1. low-density amorphous InGaZnO4 (4.75 g/cm³), O atom (bonded to 1 In and 2 Ga; 3.36 Å from the defect) at interstitial H (charge +1; as a hydroxyl; nearest metals Ga at 2.4 Å, In at 2.7 Å, Ga at 3.3 Å, Zn at 3.5 Å and Ga at 3.7 Å): r2SCAN (remark: such values missed their lab check; a learned potential made the glass) quadrupole coupling C_Q of ¹⁷O 5.85 MHz, field-gradient asymmetry η 0.29